First-principles data

compound, symmetry, system, functional, remark, highest optical phonon frequency at Γ [cm-1]
C₆H₁₄N₄O₄Te₂, P-1, at 1 GPa, r2SCAN+D3(BJ), without LO-TO splitting, 3542
Ba₂Pd₄AuBi₃, P-4m2, -, GGA-PBEsol, without LO-TO splitting, 156
HfPd₄Ga₃, R-3m, -, GGA-PBEsol, without LO-TO splitting, 226
LaPbO2Br, I4mm, -, SevenNet-l3i5+D3(BJ) (machine-learned potential), without LO-TO splitting, 416